compound & space group & case & theory & remark & result \\
\hline
ordered W0.25Mo0.75S2 & P-6m2 & -1.5% uniaxial strain along [11-20] & PET-OMAD-S+D3(BJ) (machine-learned potential) & - & energy relative to the unstrained cell 2.652 meV/atom; uniaxial stress, positive in tension -3.527 GPa \\
Fe5Co & P-3m1 & -0.8% biaxial strain in the (0001) plane & MACE-MPA-0 (machine-learned potential) & - & energy relative to the unstrained cell 1.141 meV/atom; mean in-plane stress, positive in tension -1.933 GPa \\
ordered Hf0.5Zr0.5NbN2 & Pmmm & +1.5% biaxial strain in the (100) plane & MACE-MPA-0 (machine-learned potential) & - & energy relative to the unstrained cell 6.179 meV/atom; mean in-plane stress, positive in tension 5.680 GPa \\
TiPdSi2 & Pmc21 & -3.6% uniaxial strain along [001], other dimensions held & SevenNet-l3i5 (machine-learned potential) & doubtful: it relaxed to a cell whose proportions differ from the given one's by over 8% & energy relative to the unstrained cell 8.804 meV/atom; uniaxial stress, positive in tension -5.223 GPa \\
rutile germanium(IV) oxide & P42/mnm & -2% biaxial strain in the (001) plane & rigid-ion Morse (force field) & - & energy relative to the unstrained cell 12.63 meV/atom; mean in-plane stress, positive in tension -11.18 GPa \\
ordered Si0.5Ge0.5 & Cm & -2.4% uniaxial strain along [010] & DFT-PBEsol & - & energy relative to the unstrained cell 5.821 meV/atom; uniaxial stress, positive in tension -3.632 GPa \\
ordered In0.5Ga0.5P0.5Sb0.5 & Pmm2 & -1.6% biaxial strain in the (001) plane & PET-OMAD-S+D3(BJ) (machine-learned potential) & - & energy relative to the unstrained cell 3.120 meV/atom; mean in-plane stress, positive in tension -1.226 GPa \\
Ta3Nb4VN8 & Cm & -1.2% biaxial strain in the (001) plane & SevenNet-l3i5 (machine-learned potential) & - & energy relative to the unstrained cell 6.135 meV/atom; mean in-plane stress, positive in tension -7.673 GPa \\
Ge3SiO8 & C2 & -1% biaxial strain in the (001) plane & PET-MAD-S 1.6 (machine-learned potential) & - & energy relative to the unstrained cell 0.481 meV/atom; mean in-plane stress, positive in tension -0.524 GPa \\
AgCuCr2Se4 & Cm & +3% biaxial strain in the (001) plane & MACE-MPA-0 (machine-learned potential) & - & energy relative to the unstrained cell 11.70 meV/atom; mean in-plane stress, positive in tension 2.978 GPa \\
Zr5HfCN5 & P3m1 & +3% uniaxial strain along [1-100] & PET-OMat-S (machine-learned potential) & - & energy relative to the unstrained cell 10.68 meV/atom; uniaxial stress, positive in tension 9.405 GPa \\
ordered Ba0.5Sr0.5TiO3 & Fm-3m & -3% uniaxial strain along [001] & DFT-PBE & - & energy relative to the unstrained cell 9.891 meV/atom; uniaxial stress, positive in tension -8.472 GPa \\
ordered BaZr0.5Ti0.5O3 & Pmm2 & -0.75% biaxial strain in the (001) plane & DFT-PBEsol & doubtful: it includes the strain energy of another functional's geometry & energy relative to the unstrained cell -3.169 meV/atom \\
ordered W0.5Mo0.5Se0.5STe0.5 & - & 2D form, -0.8% uniaxial strain along a shortest lattice vector & Stillinger-Weber (force field) & - & energy relative to the unstrained cell 0.593 meV/atom; uniaxial stress, positive in tension -0.764 N/m \\
boron nitride & - & 2D form, -1% biaxial strain in its plane & GFN1-xTB (tight binding) & - & energy relative to the unstrained cell 6.409 meV/atom; mean in-plane stress, positive in tension -3.880 N/m \\
TiFeH2 & Cmmm & -0.8% biaxial strain in the (001) plane & CHGNet 0.3.0 (machine-learned potential) & - & energy relative to the unstrained cell 0.749 meV/atom; mean in-plane stress, positive in tension -2.002 GPa \\
VReIrPt & Pmm2 & -1.5% biaxial strain in the (001) plane & PET-MAD-S 1.6 (machine-learned potential) & - & energy relative to the unstrained cell 10.85 meV/atom; mean in-plane stress, positive in tension -8.566 GPa \\
ordered In0.25Ga0.75P & Cm & +3.6% biaxial strain in the (100) plane & GFN1-xTB (tight binding) & - & energy relative to the unstrained cell 25.54 meV/atom; mean in-plane stress, positive in tension 4.656 GPa \\
demicheleite-(Cl) (BiSCl) & Pnma & +3% uniaxial strain along [001] & PET-OMat-S+D3(BJ) (machine-learned potential) & - & energy relative to the unstrained cell 0.660 meV/atom; uniaxial stress, positive in tension 0.301 GPa \\
In3GaAs2Sb2 & Cm & -1.2% biaxial strain in the (010) plane & PET-OMat-S (machine-learned potential) & - & energy relative to the unstrained cell 2.659 meV/atom; mean in-plane stress, positive in tension -1.119 GPa \\
Cs2AgTaS4 & Fddd & +1% uniaxial strain along [001] & DFT-PBEsol & - & energy relative to the unstrained cell 0.111 meV/atom; uniaxial stress, positive in tension 0.179 GPa \\
ScInSe3 & I-4m2 & -3% biaxial strain in the (001) plane & PET-OMAD-S (machine-learned potential) & - & energy relative to the unstrained cell 17.95 meV/atom; mean in-plane stress, positive in tension -3.934 GPa \\
ordered Hf0.4Ti0.6N & I4/mmm & +3.6% uniaxial strain along [001], other dimensions held & PET-OMat-S (machine-learned potential) & - & energy relative to the unstrained cell 18.06 meV/atom; uniaxial stress, positive in tension 13.99 GPa \\
Co & Fm-3m & -1.2% biaxial strain in the (001) plane & PET-OMat-S (machine-learned potential) & - & energy relative to the unstrained cell 2.365 meV/atom; mean in-plane stress, positive in tension -2.993 GPa \\
ordered Ta0.5Nb0.5C & R-3m & +1.5% biaxial strain in the (0001) plane & PET-MAD-S 1.6 (machine-learned potential) & - & energy relative to the unstrained cell 5.193 meV/atom; mean in-plane stress, positive in tension 5.087 GPa \\
FeCoNi2B2 & Fmm2 & +1.2% uniaxial strain along [010] & SevenNet-l3i5 (machine-learned potential) & - & energy relative to the unstrained cell 1.185 meV/atom; uniaxial stress, positive in tension 3.524 GPa \\
CaAgAs & P63/mmc & +3% uniaxial strain along [11-20], other dimensions held & DFT-PBEsol & - & energy relative to the unstrained cell 7.722 meV/atom; uniaxial stress, positive in tension 3.854 GPa \\
Ga6Al2P7As & P3m1 & +2.25% biaxial strain in the (0001) plane & GFN1-xTB (tight binding) & - & energy relative to the unstrained cell 10.29 meV/atom; mean in-plane stress, positive in tension 3.143 GPa \\
Sn3SSe2 & Cmmm & +2.4% shear strain between [100] and [001] & DFT-PBEsol & - & energy relative to the unstrained cell 0.835 meV/atom; shear stress 0.435 GPa \\
IrCoNi2Si4 & Pm & -3% biaxial strain in the (001) plane & GFN1-xTB (tight binding) & doubtful: it relaxed to a cell whose proportions differ from the given one's by over 8% & energy relative to the unstrained cell 15.12 meV/atom; mean in-plane stress, positive in tension -5.804 GPa \\
YSc2AlN4 & Cm & +1% biaxial strain in the (001) plane & DFT-PBEsol & - & energy relative to the unstrained cell 2.871 meV/atom; mean in-plane stress, positive in tension 3.747 GPa \\
AlCu & R-3m & +2.4% biaxial strain in the (10-10) plane & PET-MAD-S 1.6 (machine-learned potential) & - & energy relative to the unstrained cell 8.847 meV/atom; mean in-plane stress, positive in tension 4.302 GPa \\